First-principles data

| Compound | Symmetry | System | Theory | Remark | Result |
|---|---|---|---|---|---|
| Al₆P₂AsSb₃ | P3m1, No. 156 | - | SevenNet-l3i5 (machine-learned potential) | - | polycrystalline shear modulus in the Voigt-Reuss-Hill approximation 26.49 GPa; modulus of elasticity (Hill average) 69.36 GPa; single-crystal elastic constant C11 96.43 GPa; single-crystal elastic constant C12 38.80 GPa; single-crystal elastic constant C13 41.30 GPa; single-crystal elastic constant C33 110.8 GPa |
| V₂MoSi | P4₂/mmc, No. 131 | - | DFT-PBEsol | - | bulk elastic modulus 230 GPa |
| Y₂CoPdC | P4/mmm, No. 123 | - | PET-OMat-S (machine-learned potential) | - | atomic volume 18 Å³ per atom |
| Ga₈P₇As | P3m1, No. 156 | - | PET-OMat-S (machine-learned potential) | - | atomic volume 21 Å³ per atom |
| Ba₃AlO | Pm-3m, No. 221 | - | TM | - | atomic volume 32 Å³ per atom |
| Ga₄NP₂As | Cm, No. 8 | (001) plane strained biaxially by +2.4% | SevenNet-0 (machine-learned potential) | - | atomic volume 20 Å³ per atom |
| Sc₂AuCu | Fm-3m, No. 225 | - | DFT-r2SCAN | without LO-TO splitting | highest phonon wavenumber at q = 0 (without LO–TO splitting) 232 1/cm |
| ScRhGe | P-62m | - | HISS | - | calculated band gap E_g 0.0 eV |
| K2PdSe2 | Cmc21 | on the lattice of K2PdS2 | DFT-r2SCAN | - | avg. NN distance r_NN 2.734 angstrom; average nearest-neighbor distance at the 2-coordinate Se site 2.458 angstrom |
| Na3YP2O8 | C2/m | - | DFT-PBEsol | - | CBM effective mass 0.49 m_0 |
| CsCaBr₂Cl | Cmmm, No. 65 | - | PBEsol+D3(BJ) | - | ΔE_f -2.6 eV atom⁻¹ |
| Ti2ZrN3 | I4/mmm | - | PET-OMAD-S (machine-learned potential) | - | polycrystalline shear modulus in the Voigt-Reuss-Hill approximation 146.0 GPa; modulus of elasticity (Hill average) 366.4 GPa; single-crystal elastic constant C11 447.2 GPa; single-crystal elastic constant C12 216.9 GPa; single-crystal elastic constant C13 102.1 GPa; single-crystal elastic constant C33 504.9 GPa |
| HfCuPtPd | Pmmm | - | DFT-PBEsol | - | average DOS within approximately ±0.2 eV of the Fermi level 0.793 states/eV per atom; ⟨v_F⟩ 3.020 10⁵ m/s; polycrystalline shear modulus in the Voigt-Reuss-Hill approximation 44.36 GPa; modulus of elasticity (Hill average) 123.8 GPa; polarization-averaged intraband plasma energy 4.178 eV; orientationally averaged ρλ figure of merit 11.46 10⁻¹⁶ Ω m² |
| MgZnS₂ | R3m, No. 160 | - | CAM-B3LYP | doubtful: differences from other cells or methods may come from unequal k-meshes, smearings or other settings | calculated smallest direct gap 6.543 eV |
| Sr₄BaO₅ | I4/mmm, No. 139 | - | DFT-r2SCAN | - | hole effective mass m_h* harmonically averaged over directions 0.865 m_0 |
| Sr₂Sc | I4/mmm, No. 139 | - | MACE-MPA-0 (machine-learned potential) | without LO-TO splitting | highest phonon wavenumber at q = 0 (without LO–TO splitting) 128 1/cm |